Simulation summary

Formula	System	Functional	Remark	log₁₀ of the Arrhenius prefactor for the surface reaction starting from the adsorbed state, in s⁻¹, at 400 °C	log10(k/s⁻¹) from the adsorbed state at 400 °C
a-SiO₂ with an OH site density of 4.1 sites/nm²	reaction O-H* + MoCl5 → O-MoCl4* + HCl at a full inhibitor layer of ethanol (bound by EtOH + OH* → C2H5O* + H2O; 3.4 per nm²), cell footprint 1.45 nm², gas pressure set to 10 Pa	transition-state theory on r2SCAN+rVV10	not checked against measurements; one patch of a glass that a learned potential made; the slab has a lower form; with estimated vibrations	12.2	-0.9